Simulation summary

compound & case & method & remark & result \\
\hline
O_i (within the layer) in free-standing single-layer BiOCl & - & rev-vdW-DF2 & a further charge may be stable & q at E$_F$ = E$_{VBM}$ + E$_g$/2 0.00 e \\
α-cristobalite SiO$_2$(101) surface with 4.9 single silanols/nm² & etch step (*O)3SiF + H2S(g) → (*O)2SiF(SH) + *OH (H2S breaking the Si-O back bond), 1.63 nm² cell & r²SCAN+rVV10 & - & Si-S distance at the transition state (a bond that the reaction forms) 2.43 Å; O-H distance at the transition state (a bond that the reaction forms) 1.10 Å; scissile S–H bond length in the transition structure 1.78 Å; scissile Si–O bond length in the transition structure 1.79 Å; lower bound on the imaginary frequency of the transition state 265 cm⁻¹ \\
reaction SnCl$_3$(NC$_4$H$_8$)⁺(g) → SnCl$_2$(NC$_4$H$_8$)⁺(g) + Cl(g) & ligand: pyrrolidino & ωB97M-V//ωB97X-D3(BJ) & not checked against measurements; the ion is at best metastable & fragmentation energy at 0 K 3.18 eV \\
V_O in a-In-Zn-O (In:Zn = 2:1) & 168-atom sample no. 1 & HISS & a learned potential made the glass; not checked against measurements & long-range diffusion barrier relative to the most stable site, q = +2 0.99 eV \\
amorphous TiO2 with 4.1 OH per nm² & reaction C4H12NOSi* + H2 → C4H13NOSi + H* at a full inhibitor layer of bis(dimethylamino)dimethylsilane (bound by SiMe2(NMe2)2 + H* → SiC4H12N* + C2H7N; 2.0 per nm²), 1.46 nm² cell, gas at 10 Pa & transition-state theory on rev-vdW-DF2//r²SCAN+rVV10 & r2SCAN+rVV10 missed its lab check on layers' densities and losses; one patch of a glass that a learned potential made & Arrhenius activation energy of the surface reaction starting from the adsorbed state at 250 °C 1.69 eV; log k (base 10, k in s⁻¹) for the surface reaction from the adsorbed state at 250 °C -4.9; log10(k$_{rev}$/s⁻¹) at 250 °C 12.1; −k$_B$ d ln k$_{des}$/d(1/T) of the gaseous product at 250 °C 0.70 eV; lg(k$_{des}$/s⁻¹) for gaseous product desorption, T = 250 °C 11.9; log10 of the reaction probability at 250 °C -19.4 \\
SiMeCl3 adsorbed on bare Ge(100), with buckled dimers (p(2×2)) & coverage 0.78 per nm², intact & r²SCAN+rVV10 & at best metastable, as a reacted form is lower in r2SCAN+rVV10 & energy cost of deforming the surface to its adsorbed geometry 0.01 eV; adsorbate deformation energy 0.01 eV; interaction term of the adsorption energy, with adsorbate and surface in their deformed geometries -0.50 eV; E$_{ads}$,nl (nonlocal dispersion part of the adsorption energy) -0.32 eV \\
GaMe3 adsorbed on bare Ta(110) & coverage 0.81 per nm², reacted: split into GaCH3 (on Ta) and 2 × CH3 (on Ta), 2 Ga-C bonds opened & r²SCAN+rVV10 & this method missed its lab check; other products may be lower & adsorption energy of the reacted state relative to the gas-phase molecule (negative if exothermic) -4.06 eV \\
the gas-phase ion-pair formation e⁻ + SnMe3(SiCl3) → SnMe3⁺ + SiCl3⁻ + e⁻ & - & r²SCAN-D4//ωB97X-D3(BJ) & not checked against measurements & thermodynamic threshold energy at 0 K 6.48 eV \\
amorphous InGaZnO$_4$ (a-InGaZnO$_4$) & O atom (bonded to 2 In, 1 Ga and 1 Zn; 3.19 Å from the defect) at an O vacancy holding two H (charge 0; as two H on metals; the missing O was bonded to 1 In and 2 Ga; nearest metals Ga at 2.0 Å, Ga at 2.0 Å, In at 2.4 Å, Zn at 2.9 Å and Zn at 3.0 Å) & LAK on r²SCAN geometries & such values missed their lab check; a learned potential made the glass & ¹⁷O quadrupole coupling constant (C_Q) -1.67 MHz \\
the gas-phase dissociation MoO(acac)2 → Mo(acac)2 + O & acac: acetylacetonato & r²SCAN-D4//ωB97X-D3(BJ) & not checked against measurements & bond strength (BDE, 0 K) 5.92 eV \\
NH$_3$* dissociation to NH$_2$* + H* on the Al$_3$Sc(111) surface exposing both Al and Sc & - & RPBE//rev-vdW-DF2 & - & activation barrier relative to the adsorbed reactant 1.39 eV; transition-state energy relative to the gas-phase reactant 0.74 eV \\
reaction CClI$_3$(g) + e⁻ → CI$_3$⁻(g) + Cl(g) & - & PBE0-D3(BJ)//ωB97X-D3(BJ) & not checked against measurements & thermodynamic threshold energy at 0 K 0.39 eV \\
five-coordinate site of GaF$_3$(01$\bar{1}$2) & ligand transfer F* + HCl → Cl* + HF, which hands Cl to a top Ga atom (originally bonded to 5 F), 2.01 nm² cell & RPBE//r²SCAN+rVV10 & r2SCAN+rVV10 missed its lab check on barriers; a higher saddle may lie on the way; no saddle was found; the ligand ends on another atom & activation barrier from the start of the path 0.24 eV \\
(0001) surface of wurtzite CoO bearing 5.7 bridging OH groups per square nanometre, representing cobalt native oxide & reaction O-H* + Ru(EtCp)2 → O-Ru(EtCp)* + EtCpH (Ru(EtCp)2 = bis(ethylcyclopentadienyl)ruthenium) at a full inhibitor layer of aniline (bound by aniline + OH* → C6H6N* + H2O; 3.6 per nm²), 1.40 nm² cell & optB88-vdW//r²SCAN+rVV10 & not checked against measurements; a higher saddle may lie on the way; an unconfirmed saddle; other bonds change too; this method nearly closes the oxide's gap & apparent barrier (transition state vs. separated reactants) 2.06 eV; ΔE‡ (from the adsorbed state) 3.03 eV; TS energy on the inhibited surface relative to that on the uninhibited surface, each at its best site 1.43 eV \\
gaseous Al(dmap)(CH3)2 & 10 Pa in 100 Pa of N2, dmap: 1-dimethylamino-2-propoxide & unimolecular rate theory on PBE0-D3(BJ) & the same calculation in ωB97M-V missed its lab check on main-group rates & log10 of the total unimolecular decomposition rate constant in s⁻¹ at 100 °C, one-step channels -19.3; log10 of the total unimolecular decomposition rate constant in s⁻¹ at 200 °C, one-step channels -12.5; log10 of the total unimolecular decomposition rate constant in s⁻¹ at 300 °C, one-step channels -7.9; log10 of the total unimolecular decomposition rate constant in s⁻¹ at 400 °C, one-step channels -4.2; decomposition temperature at a total one-step unimolecular rate of 0.01 s⁻¹ 470 °C \\
(2×1)-reconstructed Si(100) surface with each dimer atom capped by a single H & etch step (*Si)2(*SiH)SnF + HF(g) → (*Si)(*SiH)SnF2 + *SiH (HF breaking the Sn-Si back bond; Sn in place of the reacting Si atom), 1.18 nm² cell & rev-vdW-DF2//r²SCAN+rVV10 & r2SCAN+rVV10 missed its lab check on barriers & intrinsic activation barrier (referenced to the adsorbed reactants) 1.51 eV; E(TS) − E(separated reactants) 0.92 eV; reverse activation barrier 0.96 eV \\
Mo_6/1T-SnS$_2$ (monolayer) & lowest form found, unreacted with the surface & PBEsol & the same calculation in r2SCAN+rVV10 missed its lab check; rests on an intact structure that is metastable against reacting with the surface; the program warned about an electronic state & energy gain per atom on clustering of isolated adatoms (positive if clustering is favourable) 0.34 eV; E/atom above the bulk metal 1.77 eV; mean adsorption energy per atom relative to free atoms (positive = exothermic) 5.35 eV; E$_{frag}$ (3 + 3 atoms, fragments adsorbed) 3.23 eV \\
NH$_3$-induced splitting of Si(OSiH$_3$)$_2$F-OSiH$_3$ (SiO$_2$ model cluster) at its Si–O bond under aqueous conditions & 3 further explicit waters, etchant at 1 mol/L, associative path & r²SCAN-D4/SMD//B3LYP-D4 & this method missed its lab check & free energy of adduct intermediate IM3 with respect to the isolated reactants at 25 °C 63.2 kJ/mol; ΔG(separated reactants → adduct Int4) at 25 °C 63.0 kJ/mol; Gibbs free energy change from the separated reactants to the product complex at 25 °C 33.3 kJ/mol \\
the gas-phase dissociative ionization e⁻ + RuCp(SiH3)(CO) → RuCp(SiH3)⁺ (rearranged) + CO + 2 e⁻ & - & ωB97M-V//ωB97X-D3(BJ) & not checked against measurements & thermodynamic threshold energy at 0 K 9.06 eV \\
reaction RhHF$_2$(g) + e⁻ → RhF$_2$⁺(g) + H(g) + 2e⁻ & - & B2GP-PLYP-D3(BJ)//ωB97X-D3(BJ) & not checked against measurements & thermodynamic threshold energy at 0 K 12.74 eV \\
gas-phase ion-pair formation e⁻ + WO(NMe2) → WO⁺ + NMe2⁻ + e⁻ & - & PBE0-D3(BJ)//ωB97X-D3(BJ) & not checked against measurements & thermodynamic threshold energy at 0 K 11.05 eV \\
an O vacancy in amorphous In-Ga-Zn oxide (In:Ga:Zn = 2:1:2) & 161-atom sample no. 3 & HSE06 (relaxed in HSE06) + transition-state theory with r²SCAN prefactors & a learned potential made the glass; not checked against measurements & E$_a$ from an Arrhenius fit of the defect diffusivity over 100–400 °C, charge state +2 1.31 eV; log10 of the Arrhenius prefactor of the diffusivity in cm²/s for charge +2 between 100 and 400 °C -1.9 \\
the gas-phase abstraction Ir(acac)(cod) + OH → Ir(cyclo[CH2CH2CHCHCH2CHCHCH])(acac) + H2O & acac: acetylacetonate, cod: 1,5-cyclooctadiene & transition-state theory with Eckart tunneling on PBE0-D3(BJ)//ωB97X-D3(BJ) & not checked against measurements; overstated, as the saddle lies below the reactants & common logarithm of the high-pressure limiting rate coefficient in cm³ molecule⁻¹ s⁻¹ at 100 °C -9.5; common logarithm of the high-pressure limiting rate coefficient in cm³ molecule⁻¹ s⁻¹ at 200 °C -10.1; common logarithm of the high-pressure limiting rate coefficient in cm³ molecule⁻¹ s⁻¹ at 300 °C -10.5; common logarithm of the high-pressure limiting rate coefficient in cm³ molecule⁻¹ s⁻¹ at 400 °C -10.8 \\
amorphous HfO2 with 6.7 OH per nm² & surface Hf atom (bonded to 6 O, and to N of the adsorbate; 3.8 Å below the adsorbate-free surface's top heavy atom) beside intact adsorbed benzotriazole, coverage 0.84 per nm² & PBEsol ΔSCF on r²SCAN+rVV10 geometries & its lab check passed, but had no case like this; one small patch, and a learned potential made the glass; less sure for a transition metal in a compound & Hf 4f7/2 CLS relative to the substrate component -0.25 eV \\